Computed values

Crystal, Space group, System, Theory, Work function φ [eV]
LaNiZn, P-62m, "(10-10) surface, ending in La over Ni", r2SCAN meta-GGA, 2.63
NbP2(001), #12, terminated by Nb over P, r2SCAN meta-GGA, 3.90
Li3Au, Fm-3m, "(111) surface, ending in half a plane of Li over Li and Au", r2SCAN meta-GGA, 2.81
Gd4B3C4(001), #10, terminated by C over Gd, r2SCAN meta-GGA, 3.32